Simulation summary

B-type scandium oxide in C2/m, Cr at the Sc position (site 3 of 3), site fraction 1/12; DD-RSH-CAM; computed widest gap near the Fermi level 6.582 eV; computed gap between filled and empty levels 6.582 eV; net spin moment of the cell 3 μB; largest spin moment on one atom 2.941 μB [experimental value: undoped Sc2O3 (cubic, Ia-3): band gap = 6.0 eV]
Ga2GeO5 in Cmcm; r2SCAN meta-GGA; volume 10.7 Å³ per atom
CaMn2As2 (calcium manganese arsenide) in P-3m1; r²SCAN+rVV10; largest spin moment on one atom 4.157 μB
MoReS2Te2 in Imm2, neutral S-on-Re antisite, 24-atom cell; DFT (PBEsol); density of states within about 0.4 eV of the Fermi level 0.406 states/eV per atom
La2NiRuO6 in P21/c, (010) surface, 8.5 Å film; HISS; ionization potential 6.10 eV
ZrRu2SiGe in I4mm; r2SCAN meta-GGA; bulk modulus 191 GPa
Y2IrNi intermetallic in P2_1/m, (010) facet, 8.1-Å-thick slab; vdW-DF; work function 2.76 eV
LiAuH2 (lithium gold hydride) in R-3m, (11-20) facet, 4.7-Å-thick slab; HSE12; computed band gap 2.73 eV
tin carbide (SnC) in R-3m, (11-20) facet, 3.5-Å-thick slab; DFT-LDA; computed band gap 0.00 eV
Ga6AlAs4Sb3 in Cm, neutral As monovacancy (site 3 of 4), 42-atom simulation cell, with respect to the elemental phases; DFT (PBEsol); defect formation energy 2.97 eV
Hf6IrSb2 (hafnium iridium antimonide) in P31m, Bi at the Sb position, site fraction 1/6; optB88-vdW; density of states within about 0.4 eV of the Fermi level 0.664 states/eV per atom
HfSTe in P2_1/m, Br at the S position, site fraction 1/8; PET-OMAD-S+D3(BJ) (machine-learned potential); substitution energy 0.29 eV
CuAsTe3(100) in Cmc2_1, 8.5-Å-thick slab; HSE06 hybrid DFT; computed band gap 0.80 eV
Ti3TaC (titanium tantalum carbide) in C2/m, O at the C position, site fraction 1/6; HSE06 hybrid DFT; density of states within about 0.4 eV of the Fermi level 0.608 states/eV per atom
HfWSi (hafnium tungsten silicide) in Pnma, (100) facet, 13.8-Å-thick slab; DFT-LDA; density of states within about 0.2 eV of the Fermi level 0.515 states/eV per atom
Ca2Ni2Ga3 in C2/m, (100) surface, 8.9 Å film; DFT (PBEsol); work function 3.16 eV
orthorhombic AgCNS in Pnnm, Mo at the Ag position, site fraction 1/8; r2SCAN meta-GGA; net spin moment of the cell 3 μB; largest spin moment on one atom 1.607 μB
CaMgAu2 intermetallic in R-3m, (11-20) facet, 4.7-Å-thick slab; HSE06 hybrid DFT; computed band gap 0.00 eV
CsYCdBr6 (cesium yttrium cadmium bromide) in P312; SOGGA; computed band gap 3.26 eV
Nb2CuAl3 in P63/mmc; HSE06 hybrid DFT; energy of formation -0.49 eV per atom
W6Ag in R-3, (10-10) surface, 10.3 Å film; r²SCAN+SOC (remark: doubtful: it includes the strain energy of another functional's geometry); surface energy 2.86 J/m²
Hf10VSnSb4 (hafnium vanadium tin antimonide) in C2, W at the Hf position (6-fold site), site fraction 1/20; r²SCAN+SOC (remark: doubtful: it includes the strain energy of another functional's geometry); substitution energy 1.23 eV
Cs2MgCl4 in I4/mmm, (100) surface, 10.1 Å film; DFT-LDA; electron affinity 1.27 eV
BaNiCu2 intermetallic in R-3m, (11-20) facet, 8.3-Å-thick slab; vdW-DF3-opt1; density of states within about 0.2 eV of the Fermi level 0.596 states/eV per atom